Computed values

MgSc2CAs [P4/mmm, tetragonal] by DFT (r2SCAN) => lowest optical phonon frequency at Γ (imaginary shown as negative) 101.1 cm⁻¹
Hg2Cd2Se3Te [P-4m2, tetragonal] by Stillinger-Weber (force field) => lowest optical phonon frequency at Γ (imaginary shown as negative) 44.71 cm⁻¹
MgAl2O4 spinel [Fd-3m], +2% uniaxial strain along [110] by DFT (PBEsol) => lowest optical phonon frequency at Γ (imaginary shown as negative) 248.0 cm⁻¹, direction-averaged optical dielectric constant 3.126, mean long-wavelength refractive index 1.768; vs observed: unstrained MgAl2O4 (Fd-3m): electronic permittivity = 3 (square of refractive index); unstrained MgAl2O4 (spinel, Fd-3m): refractive index = 1.718 (isotropic)
Sn5S2Te3 [Cm], -1% biaxial strain in the (001) plane by SevenNet-0 (machine-learned potential) (remark: doubtful: it relaxed to a cell whose proportions differ from the given one's by over 8%) => lowest optical phonon frequency at Γ (imaginary shown as negative) 26.98 cm⁻¹